Task: estimate the DFT (r2SCAN) result for GaAl6BN8 (P-4m2) (+2% biaxial strain in the (001) plane).
Answer: computed minimum direct band gap 3.566 eV

Task: estimate the DFT (PBEsol) result for Y4SiSeS2 (P2/m) (remark: without LO-TO splitting).
Answer: ω_max(Γ) 332 cm⁻¹

Task: estimate the BEEF-vdW result for AlB4N5 (I-4) (at 8 GPa).
Answer: V/N 6.6 Å³/atom

Task: estimate the DFT (PBEsol) result for PbSi3CGe3 (Pmm2) (+3.6% biaxial strain in the (100) plane) (remark: without LO-TO splitting).
Answer: ω_max(Γ) 685 cm⁻¹

Task: estimate the DFT (PBEsol) result for BaTiNb2O8 (P-3m1) (+1.5% uniaxial strain along [11-20]).
Answer: E_strained − E_unstrained 0.970 meV atom⁻¹ and uniaxial stress (+ tensile, − compressive) 1.266 GPa

Task: estimate the DFT (r2SCAN) result for IrAgIn2 (Pmmm).
Answer: average DOS within approximately ±0.2 eV of the Fermi level 0.321 states/eV per atom, average Fermi velocity 8.367 10⁵ m/s, free-carrier plasma energy averaged over all directions 5.999 eV and direction-averaged resistivity scaling figure of merit (ρ_0λ) 12.47 10⁻¹⁶ Ω m²

Q: What does DFT (r2SCAN) give for WPd3In2 (P4/mmm)?
A: The lowest optical-branch frequency at the BZ center (negative for an imaginary mode) is 58.94 cm⁻¹.

Task: estimate the DFT (r2SCAN) result for TlCu3O2 (P2) (at 20 GPa).
Answer: density 10.03 g cm⁻³, average nearest-neighbor distance ⟨d_NN⟩ 1.997 angstrom and volumetric strain -26.80 %